| Compound | Case | Theory | Remark | Thermochemical threshold energy at 0 K [eV] |
|---|---|---|---|---|
| gas-phase dissociative ionization e⁻ + Mo(NMe2)3 → Mo(NMe2)2 + NMe2⁺ (rearranged) + 2 e⁻ | - | PBE0-D3(BJ)//ωB97X-D3(BJ) | not checked against measurements | 8.96 |
| loss of F⁻ on electron attachment to an isolated C2F5CH=CH2 molecule to leave neutral CF3CFCHCH2 | parent molecule: 3,3,4,4,4-pentafluoro-1-butene | CCSD(T)//ωB97X-D3(BJ) | not checked against measurements | 1.12 |
| gas-phase dissociative electron attachment e⁻ + NbF5(NMe3) → NbF5⁻ + NMe3 | - | ωB97M-V//ωB97X-D3(BJ) | not checked against measurements | -0.63 |
| WF5⁺ + NiPr2 + 2e⁻ channel in electron ionization of gas-phase WF5(NiPr2) | - | ωB97M-V//ωB97X-D3(BJ) | not checked against measurements | 12.08 |
| gas-phase dissociative electron attachment e⁻ + ZrCl3(OEt) → ZrCl3⁻ + OEt | - | CCSD(T)//ωB97X-D3(BJ) | not checked against measurements; a ground state's spin is unsure; a structure keeps a stray imaginary mode | 3.69 |
| reaction TeCl(NiPr2)(g) + e⁻ → Te(NiPr2)⁺(g) + Cl(g) + 2e⁻ | - | r2SCAN-D4//ωB97X-D3(BJ) | not checked against measurements; a ground state's spin is unsure | 9.77 |
| gas-phase ion-pair formation e⁻ + Hf(NMe2)3(NSi2H6) → Hf(NMe2)2(NSi2H6)⁺ (rearranged) + NMe2⁻ + e⁻ | - | ωB97M-V//ωB97X-D3(BJ) | not checked against measurements | 8.72 |
| the gas-phase dissociative ionization e⁻ + Ti(SiH3)(NMe2)3 → Ti(NMe2)3 + SiH3⁺ + 2 e⁻ | - | ωB97M-V//ωB97X-D3(BJ) | not checked against measurements | 10.37 |
| the gas-phase dissociative ionization e⁻ + V(NCO)4 → V(NCO)3⁺ + NCO + 2 e⁻ | - | ωB97M-V//ωB97X-D3(BJ) | not checked against measurements | 11.79 |
| gas-phase dissociative ionization e⁻ + Nb(SiMe3)Cl4 → NbCl4 + SiMe3⁺ + 2 e⁻ | - | PBE0-D3(BJ)//ωB97X-D3(BJ) | not checked against measurements | 7.80 |
| gas-phase dissociative ionization e⁻ + VEt3(OH) → VEt3⁺ (rearranged) + OH + 2 e⁻ | - | PBE0-D3(BJ)//ωB97X-D3(BJ) | not checked against measurements | 10.46 |
| gas-phase dissociative ionization e⁻ + Sb(NEtMe)2(OH) → Sb(NEtMe)2⁺ + OH + 2 e⁻ | - | PBE0-D3(BJ)//ωB97X-D3(BJ) | not checked against measurements | 9.41 |
| PdH(CF3COCHCOCF3) + e⁻ → PdH + [CF3COCHCOCF3]⁺ (rearranged) + 2 e⁻, gas phase | hfac: hexafluoroacetylacetonato | r2SCAN-D4//ωB97X-D3(BJ) | not checked against measurements | 13.12 |
| gas-phase ion-pair formation e⁻ + P(NEt2)2(OH) → P(NEt2)2⁺ + OH⁻ + e⁻ | - | PBE0-D3(BJ)//ωB97X-D3(BJ) | not checked against measurements | 7.70 |
| gas-phase ion-pair formation e⁻ + guan → (CH3)2CHNCNCH(CH3)2⁻ + NMe2⁺ (rearranged) + e⁻ | parent molecule: the neutral radical of the N,N'-diisopropyl-2-dimethylamidoguanidinato ligand | ωB97M-V//ωB97X-D3(BJ) | not checked against measurements | 6.98 |
| the gas-phase dissociative ionization e⁻ + TeCl(OSiMe3) → TeCl⁺ + OSiMe3 + 2 e⁻ | - | PBE0-D3(BJ)//ωB97X-D3(BJ) | not checked against measurements | 11.57 |
| the gas-phase dissociative ionization e⁻ + CoCp(CO)(SMe2) → Co(CO)(SMe2)⁺ + Cp + 2 e⁻ | - | r2SCAN-D4//ωB97X-D3(BJ) | not checked against measurements; a ground state's spin is unsure | 9.52 |
| dissociative electron attachment to gas-phase SbH2(NiPr2) yielding H⁻ and SbH(NiPr2) | - | r2SCAN-D4//ωB97X-D3(BJ) | not checked against measurements | 1.80 |
| the gas-phase dissociative ionization e⁻ + Cr(CO)5(SMe2) → Cr(CO)5⁺ + Me2S + 2 e⁻ | - | ωB97M-V//ωB97X-D3(BJ) | not checked against measurements; far from the other functionals; the double hybrid and the other functionals disagree; a ground state's spin is unsure | 8.77 |
| gas-phase dipolar dissociation e⁻ + Cr(CO)4(N2) → Cr(CO)3(N2)⁻ + CO⁺ + e⁻ | - | ωB97M-V//ωB97X-D3(BJ) | not checked against measurements; the double hybrid and the other functionals disagree | 14.37 |
| gas-phase dissociative ionization e⁻ + SeMe(tBu) → SeMe⁺ + tBu + 2 e⁻ | - | CCSD(T)//ωB97X-D3(BJ) | not checked against measurements | 11.41 |
| gas-phase ion-pair formation e⁻ + Ge(allyl)Me3 → Ge(allyl)Me2⁺ + CH3⁻ + e⁻ | - | CCSD(T)//ωB97X-D3(BJ) | not checked against measurements | 9.48 |
| gas-phase dissociative ionization e⁻ + ScCl2(OtBu) → ScCl2 + OtBu⁺ (rearranged) + 2 e⁻ | - | r2SCAN-D4//ωB97X-D3(BJ) | not checked against measurements | 11.05 |
| gas-phase ion-pair formation e⁻ + Te(OH)(OtBu) → Te(OH)⁻ + OtBu⁺ (rearranged) + e⁻ | - | CCSD(T)//ωB97X-D3(BJ) | not checked against measurements | 6.68 |